formula  symmetry  case  method  remark  result
TaBGe2  P3m1  Ga substituting for Ge (7-fold site), 1 in 18  LAK  doubtful: it includes the strain energy of another functional's geometry  substitution energy 0.09 eV
Al4P3As  Pm  neutral vacancy on the phosphorus sublattice (site 1 of 3), 32-atom supercell  DFT (PBEsol)  doubtful: the moment doesn't fit the electron count, so bands are partly filled on this k-mesh  M_tot per cell 0.850 μB; largest single-site spin moment (m_max) 0.060 μB
ScInGa2O6  P-3m1  neutral O vacancy (next to 1 Ga and 3 Sc), 30-atom cell, from the pure elements  DFT (PBEsol)  -  formation energy E_f 5.37 eV
beta-H2NiO2  -  two-dimensional structure, 1L  HSE03  -  electron affinity (EA) 1.27 eV
TaWGe2Si2  -  (100) thin film, ~8 Å thick, indexed on the ordered crystal's axes  DFT (r2SCAN)  doubtful  density of states within about 0.2 eV of the Fermi energy 0.632 states/eV per atom
MgZnSi2O6  R3  -  AM05  doubtful  m_h* (harmonic average over directions) 2.381 mₑ
silver thiogallate  -  (110) thin film, thickness: approx. 8 Å, indexing: ordered cell, substitution: Te for outermost S  hybrid DFT (HSE06)  -  calculated smallest valence-to-conduction band gap at the same k-point 2.617 eV
SnGeSe2  Pmc2_1  two-dimensional structure, 1L  DFT (LDA)  -  m_h* (harmonic average over directions) 0.205 mₑ